Calculated properties

According to DFT (PBEsol), the (10-10) surface plane of NiCoGe (space group P-62m, No. 189) (22.8 Å film) (remark: doubtful) has an E$_{vac}$ − E$_F$ of 4.97 eV. At the HSEsol level, CdFrCl$_3$ (space group P6$_3$/mmc, No. 194) shows a theoretical widest DOS gap near the Fermi level E$_F$ of 4.886 eV and a theoretical energy gap between occupied and unoccupied states of 4.886 eV. According to DFT (r2SCAN), a neutral rhodium-on-titanium antisite in Rh$_3$NbTi$_2$ (space group P4/mmm, No. 123) (24-atom cell) has an average outward displacement of the defect's nearest neighbors of 0.051 Å and a greatest distance moved by any host atom of 0.164 Å. At the TM level, tin incorporated on the magnesium sublattice in Zr$_2$MgN$_3$ (space group Pnma, No. 62) (1 in 8) (remark: doubtful: it includes the strain energy of another functional's geometry) shows a substitution energy E$_{sub}$ of 3.72 eV.